formula & space group & experiment & method & result \\
\hline
sodium dihydrogen phosphate & P2$_1$/c & - & r²SCAN & average electron effective mass 0.52 m_e \\
TlAgThCl6 & P-31c & - & HSE & theoretical minimum vertical gap between the valence and conduction bands 4.99 eV; theoretical band gap including spin-orbit coupling 4.58 eV; theoretical minimum vertical band gap in the presence of SOC 4.58 eV \\
Mg2Ru2Ga & P4/mbm & - & r²SCAN & hyperbolic bandwidth 0.00 eV; average interband ε₂ between 800 and 2500 nm 21 \\
SeBr$_2$Cl$_3$F$_6$ & C2/m & - & r²SCAN+rVV10 & 400–700 nm absorption cross section per volume of a sphere in water in the small-particle limit 25 μm²/μm³; 700–1350 nm absorption cross section per volume of a sphere in water in the small-particle limit 5.8 μm²/μm³ \\
dicalcium silicate & C2/c & Ca2SiO4 (phase not stated): refractive index 1.724 (at 589 nm, in the basal plane, uniaxial positive form) & r²SCAN shifted to the HSE06 gap & refractive index n$_b$ at 589 nm 1.69; index of refraction at 36° to the a-axis for a wavelength of 589 nm 1.69; principal index of refraction at λ = 589 nm with vibration direction 11° from c 1.70 \\
Ca$_2$Au$_3$Zn & Pmm2 & - & r²SCAN & number of electrons in occupied 5d states per Au atom 9.8; E$_F$-referenced center of mass of the occupied Au 5d partial DOS -4.68 eV; number of electrons in occupied 3d states per Zn atom 10; E$_F$-referenced center of mass of the occupied Zn 3d partial DOS -7.57 eV \\
LaAcCuS$_4$ & P2$_1$/m & - & r²SCAN & real part of the dielectric constant at a wavelength of 633 nm 6.3; imaginary part of the dielectric constant at a wavelength of 633 nm 1.2 \\
Li3HF2 & P3m1 & - & r²SCAN & closest Li–F contact distance 1.85 Å; closest Li–H contact distance 1.86 Å \\